- free-standing (001) slab of polar orthorhombic (Pca21) Hf₀.₅Zr₀.₅O₂ with 6 cation layers, polar axis c, Hf and Zr in alternate planes, with 2 × (F⁻ added on the positive face and O replaced by F on the negative face) per 26 Å² cell, faces named by its polarization as cut: one-shot HSE06 on r2SCAN+rVV10 orbitals and geometries (remark: not checked against measurements) energy of the crystal that it was cut from relative to the bulk monoclinic (P21/c) phase 66.7 meV per cation
- free-standing (111) slab of polar orthorhombic (Pca21) ZrO₂ with 5 cation layers, c as polar axis, peroxo groups on both surfaces from 1 additional O per 46 Å² on each: PBEsol on r2SCAN+rVV10 geometries (remark: not checked against measurements) energy of the crystal that it was cut from relative to the bulk monoclinic (P21/c) phase 52.3 meV per cation
- t-HfO₂ (100) slab in vacuum (P42/nmc, 8 cation layers), 1 adsorbed HF per face per 37 Å² surface unit cell, indices based on a 3.6 × 3.6 × 5.2 Å unit cell: one-shot HSE06 on r2SCAN+rVV10 orbitals and geometries (remark: not checked against measurements) energy of the crystal that it was cut from relative to the bulk monoclinic (P21/c) phase 155.5 meV per cation